Simulation summary

compound  symmetry  theory  result  measured
rhombohedral AlBe3CuPd  R3m  r2SCAN  density 5.94 g cm⁻³; ΔE vs. competing phases 1 meV atom⁻¹; energy of cohesion 4.23 eV atom⁻¹; DOS at the Fermi level 0.15 per eV per atom  -
tetragonal Al4Ga5Rb3  I-4m2  r2SCAN  density 3.88 g cm⁻³; ΔE vs. competing phases 13 meV atom⁻¹; energy of cohesion 2.70 eV atom⁻¹  -
KOsCuP2  I-4m2  r2SCAN  density 5.88 g cm⁻³; energy of cohesion 4.28 eV atom⁻¹; DOS at the Fermi level 0.533 per eV per atom  -
CsPbF3  R3c  r2SCAN  density 5.98 g cm⁻³; ΔE vs. competing phases -15 meV atom⁻¹; energy of cohesion 3.93 eV atom⁻¹  CsPbF3 (Pm-3m): density = 6 g/cm³
cubic ZrFeS  F-43m  r2SCAN  density 6.64 g cm⁻³; ΔE vs. competing phases 729 meV atom⁻¹; energy of cohesion 4.95 eV atom⁻¹  -
Ge3As2Te6  R-3m  optB86b-vdW  density 6.29 g cm⁻³; ΔE vs. competing phases 7 meV atom⁻¹  density = 6.29 g/cm³ (trigonal, X-ray density)
OsPdAs4  Fdd2  r²SCAN+rVV10  density 9.24 g cm⁻³; energy of cohesion 4.52 eV atom⁻¹  -
orthorhombic AlLa2Si3  Imm2  r²SCAN+rVV10  density 4.85 g cm⁻³; ΔE vs. competing phases 2 meV atom⁻¹; energy of cohesion 5.18 eV atom⁻¹; DOS at the Fermi level 0.33 per eV per atom  -
orthorhombic Sn2Tc4Ac  Cmmm  r2SCAN  density 9.75 g cm⁻³; ΔE vs. competing phases 36 meV atom⁻¹; energy of cohesion 5.26 eV atom⁻¹; DOS at the Fermi level 0.45 per eV per atom  -
ScP5  P21/m  r2SCAN  density 2.95 g cm⁻³; energy of cohesion 4.03 eV atom⁻¹  -
scheelite-type KTcO4  I41/a  r2SCAN  density 3.31 g cm⁻³; ΔE vs. competing phases -157 meV atom⁻¹; energy of cohesion 4.93 eV atom⁻¹  -
Tl3BiBr6  P42/m  r²SCAN+rVV10  density 6.55 g cm⁻³; ΔE vs. competing phases 11 meV atom⁻¹; energy of cohesion 2.77 eV atom⁻¹  -
orthorhombic lithium metatitanate  Imm2  r2SCAN  density 3.53 g cm⁻³; ΔE vs. competing phases 17 meV atom⁻¹; energy of cohesion 5.58 eV atom⁻¹  Li2TiO3 (β, C2/c): density = 3.413 g/cm³ (ceramic, biphasic sample, nominal 20 mol% Li2TiO3 in Li4SiO4, XRD Rietveld refinement)
Na3Al2As3  Cmcm  r2SCAN  density 3.20 g cm⁻³; energy of cohesion 2.99 eV atom⁻¹  -
cubic zirconium oxysulfide  -  r2SCAN  density 4.94 g cm⁻³; ΔE vs. competing phases -31 meV atom⁻¹; energy of cohesion 6.63 eV atom⁻¹  density = 4.87 g/cm³ (cubic)
half-Heusler CuMgSb  F-43m  HSE06  density 5.82 g cm⁻³; ΔE vs. competing phases -80 meV atom⁻¹  -
rhombohedral scandium(III) oxide  R-3c  r2SCAN  density 3.92 g cm⁻³; ΔE vs. competing phases 37 meV atom⁻¹; energy of cohesion 7.14 eV atom⁻¹  Sc2O3 (Ia-3): cohesive energy = 7.07 eV per atom (heats of formation); Sc2O3 (cubic, Ia-3): density = 3.864 g/cm³ (298 K)
orthorhombic germanium difluoride  P212121  r²SCAN+D4  density 3.91 g cm⁻³; ΔE vs. competing phases 11 meV atom⁻¹  density = 3.64 g/cm³ (orthorhombic, 298 K)
triclinic BiLi3BrCl5  P1  PBEsol  density 3.61 g cm⁻³  -
CsBi2CuS4  Cmcm  r2SCAN  density 5.88 g cm⁻³; ΔE vs. competing phases 13 meV atom⁻¹; energy of cohesion 3.25 eV atom⁻¹  -
BeO  P63/mmc  r2SCAN  density 2.46 g cm⁻³; energy of cohesion 6.17 eV atom⁻¹  BeO (P63mc): cohesive energy = 283 kcal/mol (four-coordinate structure); BeO (alpha, hexagonal, P63mc): density = 3 g/cm³
orthorhombic TiZrN  Pmn21  r2SCAN  density 5.97 g cm⁻³; energy of cohesion 6.41 eV atom⁻¹; DOS at the Fermi level 0.468 per eV per atom  -
monoclinic P2TeO7  P21/c  r²SCAN+rVV10  density 3.87 g cm⁻³; ΔE vs. competing phases 12 meV atom⁻¹; energy of cohesion 4.89 eV atom⁻¹  -
monoclinic AuAgI2  C2  LDA  density 8.04 g cm⁻³  -